Simulation summary

trigonal BaMnTeO₆ [P3̄1c] by HSE06 -> theoretical minimum direct band gap 4.31 eV, theoretical E_gap with SO coupling 4.28 eV